First-principles data

With r2SCAN, we obtain for Pca2₁ HfO2 with 3.12% Be on cation sites, compensated by vacancies on 1.56% of O sites (in-plane lattice fixed to the polar phase's (001) plane at -2% biaxial strain, most stable orientation of this phase, one Hf31BeO63 special quasirandom structure) (remark: not checked against measurements) an energy relative to the polar Pca21 film of -18.7 meV per formula unit.
With HISS, we obtain for interstitial H near the interface of amorphous Al2O3 on monolayer MoS2 (5.7 Å into the amorphous Al2O3 from interface 2, bonded to 1 O at charge +1, bonded to 2 Al at charge -1) (remark: one site in one model; shallow levels aren't counted; its depth differs with its charge) a stable charge across the gap of monolayer MoS2 of 1 e.
With DD-r²SCAN, we obtain for Ca on Ga's site next to Mg on Ga's site in wurtzite GaN (P63mc) (in its lowest form at each charge) (remark: the pair may not be bound; not checked against measurements) a transition level above valence band (-1/-2) of 1.61 eV, a pressure coefficient of the transition level's height above the valence band (-1/-2) of 5 meV/GPa and a pressure coefficient of the transition level's depth below the conduction band (-1/-2) of 33 meV/GPa.
With r²SCAN+rVV10, we obtain for vacancy-compensated Sr-doped ZrO2 in the antipolar Pbca structure, 6.25% Sr on cation sites, 3.12% V_O on O sites (in-plane lattice fixed to the polar phase's (001) plane at -2% biaxial strain, most stable orientation of this phase, one Zr30Sr2O62 special quasirandom structure) a mean Bader charge of Sr of 1.60 e, a mean Bader charge of Zr of 2.68 e and a mean Bader charge of O of -1.35 e.
Calculations on substitutional Mo on the Al site in cubic Ga3AlP4 (No. 215) (ordered compound, μi set to the pure elements) with HSE06 (remark: a hybrid suits this metal reservoir poorly; not checked against measurements) yield a formation energy with Fermi level in mid gap of 2.91 eV, a most stable charge with Fermi level in mid gap of 0.00 e, a formation energy with Fermi level at valence band top (charge +1) of 1.87 eV, a formation energy with Fermi level at valence band top (charge 0) of 2.91 eV and a formation energy with Fermi level at valence band top (charge -1) of 4.50 eV.
With r2SCAN, we obtain for the vacancy-H pair (Va_As–H_i) in zincblende AlAs (charge +2, C3v symmetry, local vibrational mode: the 3rd highest of 3, mostly of atoms other than the defect's H, in a phonon gap) (remark: its lab check passed, but had no case like this) an isotope shift of the harmonic wavenumber (D in place of the defect's H) of -2.9 cm-1 and a harmonic H/D wavenumber ratio (D in place of the defect's H) of 1.011.
Calculations on surface-bound Ir(c-C(CH2)CHCHCHCH) on Ir (100) with rev-vdW-DF2 (remark: this method missed its lab check; an adsorbate's ring lies on the surface, and has nearly left its metal) yield a formation energy (against Ir(s), CH4(g) and H2(g)) of 4.33 eV.
Calculations on InP (F-43m) with Y on 3.12% of the In sites (6.1×10²⁰ cm⁻³) (periodic array of neutral dopants, at the undoped r2SCAN+rVV10 lattice, no spin-orbit coupling) with TASK on r²SCAN geometries (remark: not checked against measurements) yield a dopant scattering potential for electrons (rms matrix element times cell volume, between states 0.93 Å⁻¹ apart and 0.90 eV from the band edge) of 92 eV Å³.